{"formula": "NbV2", "sg": "Fd-3m", "case": "neutral H interstitial, 24-atom cell", "xc": "v2-sregTM", "D(E) averaged from about 0.4 eV below to about 0.4 eV above EF [states/eV per atom]": 1.213}
{"formula": "BaTiBi3", "sg": "P6_3/mmc", "case": "calcium atom occupying a barium lattice site (Ca_Ba), 1 out of 6", "xc": "PBEsol", "D(E) averaged from about 0.4 eV below to about 0.4 eV above EF [states/eV per atom]": 0.659}
{"formula": "HfNi2As2", "sg": "P-3m1", "xc": "PBEsol", "D(E) averaged from about 0.4 eV below to about 0.4 eV above EF [states/eV per atom]": 0.602}
{"formula": "BaIrPdIn2", "sg": "P4/nmm", "case": "neutral indium-on-iridium antisite defect (In_Ir), 30 atoms per supercell", "xc": "r²SCAN+rVV10", "D(E) averaged from about 0.4 eV below to about 0.4 eV above EF [states/eV per atom]": 0.535}
{"formula": "RuSn3Pb5", "sg": "Amm2", "xc": "HSE06", "D(E) averaged from about 0.4 eV below to about 0.4 eV above EF [states/eV per atom]": 0.475}
{"formula": "Ti2PtSi2", "sg": "P4/mbm", "xc": "PBEsol", "D(E) averaged from about 0.4 eV below to about 0.4 eV above EF [states/eV per atom]": 0.602}
{"formula": "BaSr2Ca3", "sg": "P4/mmm", "case": "Y substituting for Sr, 1 in 8", "xc": "r²SCAN+SOC", "D(E) averaged from about 0.4 eV below to about 0.4 eV above EF [states/eV per atom]": 1.433}
{"formula": "Pd2Cu", "sg": "I4/mmm", "case": "zinc atom occupying a copper lattice site (Zn_Cu), 1 out of 9", "xc": "r2SCAN", "remark": "doubtful", "D(E) averaged from about 0.4 eV below to about 0.4 eV above EF [states/eV per atom]": 0.963}
{"formula": "Rb2KPdF6", "sg": "I4/m", "case": "neutral fluorine vacancy defect (Vac_F) (2-fold site), 30 atoms per supercell", "xc": "PBEsol", "D(E) averaged from about 0.4 eV below to about 0.4 eV above EF [states/eV per atom]": 0.247}
{"formula": "V3MnO8", "sg": "C2", "case": "neutral O vacancy (site 1 of 4), 24-atom cell", "xc": "r2SCAN", "remark": "not the ground state", "D(E) averaged from about 0.4 eV below to about 0.4 eV above EF [states/eV per atom]": 0.142, "spin polarization around the Fermi energy [%]": 82.50, "total magnetic moment per cell [Bohr magnetons]": 12, "largest single-site spin moment (m_max) [Bohr magnetons]": 4.075}
{"formula": "discandium carbide", "sg": "P-3m1", "case": "hafnium atom occupying a scandium lattice site (Hf_Sc), 1 out of 18", "xc": "optB86b-vdW", "D(E) averaged from about 0.4 eV below to about 0.4 eV above EF [states/eV per atom]": 0.852}
{"formula": "WMoAl2", "sg": "P4mm", "case": "neutral W vacancy, 32-atom cell", "xc": "MS0", "D(E) averaged from about 0.4 eV below to about 0.4 eV above EF [states/eV per atom]": 0.489}
{"formula": "D022 NbPd3", "case": "lithium atom occupying a palladium lattice site (Li_Pd) (site 1 of 2), 16.7% Li-doped", "xc": "AM05", "D(E) averaged from about 0.4 eV below to about 0.4 eV above EF [states/eV per atom]": 0.621}
{"formula": "Pd12Au3Bi", "sg": "P4/mmm", "case": "silver atom occupying a palladium lattice site (Ag_Pd) (site 3 of 5), 1 out of 24", "xc": "r2SCAN", "D(E) averaged from about 0.4 eV below to about 0.4 eV above EF [states/eV per atom]": 0.955}
{"formula": "platinum digermanide", "sg": "P-1", "xc": "optB88-vdW", "D(E) averaged from about 0.4 eV below to about 0.4 eV above EF [states/eV per atom]": 0.421}
{"formula": "AgIn4SbSe8", "sg": "R3m", "case": "neutral Sb-on-In antisite (4-fold site), 28-atom cell", "xc": "HSE06", "D(E) averaged from about 0.4 eV below to about 0.4 eV above EF [states/eV per atom]": 0.015}
{"formula": "Fe3GaAl2", "sg": "P4/mmm", "xc": "HSE06", "D(E) averaged from about 0.4 eV below to about 0.4 eV above EF [states/eV per atom]": 0.318, "largest single-site spin moment (m_max) [Bohr magnetons]": 2.500}
{"formula": "Y2Zn6Ge3", "sg": "P31m", "xc": "LDA", "D(E) averaged from about 0.4 eV below to about 0.4 eV above EF [states/eV per atom]": 0.188}
{"formula": "Ba4Ge2O", "sg": "P2_1/m", "case": "tin atom occupying a germanium lattice site (Sn_Ge) (site 1 of 2), 1 out of 8", "xc": "r²SCAN+SOC", "D(E) averaged from about 0.4 eV below to about 0.4 eV above EF [states/eV per atom]": 0.290}
{"formula": "Cu2ZnAl2", "sg": "P2/c", "case": "Mg substituting for Zn, 1 in 6", "xc": "r²SCAN+D3(BJ)", "D(E) averaged from about 0.4 eV below to about 0.4 eV above EF [states/eV per atom]": 0.228}
{"formula": "SmCoGa5", "sg": "P4/mmm", "xc": "HSE06", "remark": "not the ground state", "D(E) averaged from about 0.4 eV below to about 0.4 eV above EF [states/eV per atom]": 0.307, "spin polarization around the Fermi energy [%]": 22.28, "largest single-site spin moment (m_max) [Bohr magnetons]": 5.164}
{"formula": "HfZr3N2", "sg": "Cmmm", "xc": "HSE06", "D(E) averaged from about 0.4 eV below to about 0.4 eV above EF [states/eV per atom]": 0.343}
{"formula": "Ag2F5", "sg": "C2/c", "xc": "rev-vdW-DF2", "D(E) averaged from about 0.4 eV below to about 0.4 eV above EF [states/eV per atom]": 0.410}
{"formula": "Ni12AlSi3", "sg": "P4/mmm", "case": "platinum atom occupying a nickel lattice site (Pt_Ni) (site 3 of 5), 4.17% Pt-doped", "xc": "HSE06", "D(E) averaged from about 0.4 eV below to about 0.4 eV above EF [states/eV per atom]": 0.518}